Computed values

amorphous InGaZnO<sub>4</sub> generated with a cooling rate of 270 K/ps, O atom (bonded to 2 Ga and 2 Zn; 3.70 Å from the defect) at an O vacancy holding one H (charge +1; as H on metal; the missing O was bonded to 2 In, 1 Ga and 1 Zn; nearest metals Ga at 1.8 Å, Zn at 2.2 Å, In at 2.6 Å, In at 2.8 Å and Ga at 3.3 Å) | r²SCAN (remark: such values missed their lab check; a learned potential made the glass) | quadrupole coupling C_Q of ¹⁷O 2.67 MHz | field-gradient asymmetry η 0.70
two-atom system of uncharged Cl and Ba in free space, lowest electronic state found, relative to the separate atoms | scalar-relativistic ωB97M-V (remark: not checked against measurements) | interaction energy (0.25 Å apart) 9747.8 eV | interaction energy (0.3 Å apart) 6412.1 eV | interaction energy (0.35 Å apart) 4318.5 eV | interaction energy (0.4 Å apart) 3030.8 eV | interaction energy (0.45 Å apart) 2206.8 eV | interaction energy (0.5 Å apart) 1654.5 eV
indium cluster containing 4 atoms, supported on molybdenum(110), lowest heaped or upright form | r2SCAN+rVV10 | shortest In-In distance within the cluster 2.89 Å | shortest distance to a surface Mo atom 2.74 Å | net Bader charge on the cluster 0.00 e | net Hirshfeld spin moment on the cluster 0.0 μB | adhesion energy against the free cluster frozen in this shape (positive if bound) 8.30 eV
(0001) face of ruthenium with 25% of its hcp hollows filled by oxygen in a 2×2 superstructure, C atom (bonded to H, C and S, and to O of the surface) of intact adsorbed thiophene, coverage 0.99 per nm² | RPBE ΔSCF on r2SCAN+rVV10 geometries (remark: not checked against measurements; partly dissociated, with a bond stretched by over 18%; a bond of the surface opens) | core-level C 1s binding-energy shift (relative to C bonded to H, C and S in gaseous thiophene, after adding the adsorbate-free surface's work function) 0.02 eV
β-trisilicon tetranitride (P6<sub>3</sub>/m), silicon self-interstitial, charge -1, spin 1/2, about Cs symmetry, nucleus: N with 4 Si at 1.80 to 2.08 Å, 2.08 Å from the atom with the most spin | r2SCAN on HSE06 geometries | quadrupole coupling eQVzz/h of ¹⁴N -1.03 MHz | net spin on the atom (in its Voronoi cell) 0.027 electrons
Mo((CH3)3CN) adsorbed on Mo/N-terminated β-Mo2N(001) | RPBE//rev-vdW-DF2 (remark: the same calculation in rev-vdW-DF2 missed its lab check; the program warned about an electronic state) | formation energy (against Mo(s), CH4(g), NH3(g) and H2(g)) 4.92 eV
amorphous In<sub>2</sub>O<sub>3</sub>, O atom (bonded to 4 In; 3.66 Å from the defect) at interstitial H (charge -1; as a hydroxyl; nearest metals In at 2.9 Å, In at 2.9 Å, In at 2.9 Å, In at 3.0 Å and In at 3.0 Å) | HSE06 on r2SCAN geometries (remark: such values missed their lab check; a learned potential made the glass; it may ionize in a larger cell; metals trap two of the electrons, and in HSE06 such forms are almost never as stable as charge +1; includes a lasting rearrangement of the glass) | quadrupole coupling C_Q of ¹⁷O -3.60 MHz
gas-phase negative ion formation via e⁻ + AlFCl → AlF + Cl⁻ | ωB97M-V//ωB97X-D3(BJ) (remark: not checked against measurements) | thermochemical threshold energy at 0 K -0.87 eV
a-HfO<sub>2</sub> with an OH site density of 6.7 sites/nm², reaction C4H7O2* + H* → C3H8 + CO2* at a full inhibitor layer of butanoic acid (bound by nPrCOOH + OH* → C4H7O2* + H2O; 5.0 per nm²), 1.19 nm² cell | transition-state theory on ωB97M-V//r2SCAN+rVV10 (remark: r2SCAN+rVV10 missed its lab check on layers' densities and losses; one patch of a glass that a learned potential made; with estimated vibrations) | log10 of the rate constant of the forward reaction in s⁻¹ (250 °C) -18.3
tetragonal Al<sub>4</sub>La (I4/mmm), r2SCAN structure | HSE06 | product ρλ of resistivity and mean free path (constant mean free path, along a) 15.3 ×10⁻¹⁶ Ω m² | product ρλ of resistivity and mean free path (constant mean free path, along c) 10.6 ×10⁻¹⁶ Ω m² | product ρλ of resistivity and mean free path (constant mean free path, from the conductivity's mean over directions) 13.3 ×10⁻¹⁶ Ω m²
gaseous Ru(dmpd)2, name: bis(2,4-dimethylpentadienyl)ruthenium | binary-encounter-Bethe (BEB) theory on Hartree-Fock orbitals with an ωB97M-V threshold (remark: not checked against measurements; Hartree-Fock's electronic state may differ from DFT's) | total electron-impact ionization cross section at 50 eV 37.3 Å² | total electron-impact ionization cross section at 70 eV 39.5 Å² | total electron-impact ionization cross section at 100 eV 38.4 Å² | total electron-impact ionization cross section at 200 eV 30.5 Å² | total electron-impact ionization cross section at 500 eV 17.9 Å² | total electron-impact ionization cross section at 1000 eV 10.9 Å²
(101) face of alpha-cristobalite SiO<sub>2</sub> carrying 4.9 hydroxyls per square nanometre as single silanols, C atom (in a molecule with no bond to the surface; bonded to 3 H and C; one of 8 alike) of intact adsorbed Hf(NEt2)4, coverage 0.61 per nm² | PBEsol ΔSCF on r2SCAN+rVV10 geometries (remark: not checked against measurements; at best metastable, as a reacted form is lower) | core-level C 1s binding-energy shift (relative to C bonded to 3 H and C in gaseous Hf(NEt2)4) 0.28 eV